First-principles data

F⁻-induced Si–O bond scission of Si(OH)F2-OH in water, 3 additional explicit water molecules, 1 M etchant, associative mechanism | LC-ωPBE-D3(BJ)/SMD//B3LYP-D4 (remark: this method missed its lab check) | ΔG of the second intermediate vs. separated reactants (adduct, 25 °C) 73.2 kJ/mol | ΔG of the product complex vs. separated reactants (25 °C) 25.4 kJ/mol